{"formula": "Sr2TiO(PO4)2", "sg": "Cc", "case": "interstitial O", "xc": "r2SCAN with HSE06 band edges", "photoluminescence linewidth at room temperature for recombination of a conduction-band electron with the defect in charge state +1 [eV]": 0.80}
{"formula": "trigonal SrAs2O6", "sg": "P-31m", "case": "Si substituting for As", "xc": "r2SCAN with HSE06 band edges", "number of unpaired electrons in the +1 charge state": 2, "number of unpaired electrons in the 0 charge state": 1, "number of unpaired electrons in the -1 charge state": 0.00}
{"formula": "In2O3", "case": "Ga migration by the vacancy mechanism, bixbyite, on In's site, paired with a vacancy of In, charge -3", "xc": "r2SCAN", "remark": "this method missed its lab check", "activation energy for 3D migration [eV]": 1.87}
{"formula": "(001) orthorhombic Ca3Cu2O5 surface", "sg": "Immm", "case": "outermost layer O, subsurface Ca, from the bulk band edges", "xc": "HSE06", "electron affinity [eV]": 1.67}
{"formula": "(10-1) triclinic C18H12F4MnN2O6 surface", "sg": "P-1", "case": "outermost layer H, subsurface CN (out of CNF), CH (out of CH2O2F), CH, C, C (out of CH) and 2 H and, on the other side, outermost layer H (out of CH), subsurface HO2F (out of CH2O2F), F (out of CNF), C and 2 C", "xc": "r2SCAN+rVV10", "mean surface energy γ [J/m^2]": 0.25, "average of the principal surface stresses (mean of both faces, tension positive) [N/m]": 0.1}
{"formula": "tetragonal AgMg2InTe4", "sg": "I-42m", "case": "missing Te atom, in the growth that favours it most", "xc": "r2SCAN+rVV10 with HSE06 band edges", "formation energy E_f of the defect with charge +2 for a Fermi level at the top of the valence band [eV]": 1.03, "formation energy E_f of the defect with charge +1 for a Fermi level at the top of the valence band [eV]": 2.15, "formation energy E_f of the defect with charge 0 for a Fermi level at the top of the valence band [eV]": 2.35, "formation energy E_f of the defect with charge -1 for a Fermi level at the top of the valence band [eV]": 4.11, "formation energy E_f of the defect with charge -2 for a Fermi level at the top of the valence band [eV]": 6.18}
{"formula": "monoclinic Sr4Ga2O7", "sg": "P2_1/c", "case": "neutral missing Ga atom, site 4e at 0.07 0.57 0.71, Ga-rich", "xc": "r2SCAN", "unrelaxed E_form [eV]": 9.33, "total magnetic moment change ΔM [μ_B]": 1}
{"formula": "BaZr0.5Si0.5(PO4)2", "sg": "C2/m", "case": "random alloy", "xc": "HSE06", "computed band-gap energy (incl. SOC) [eV]": 6.23}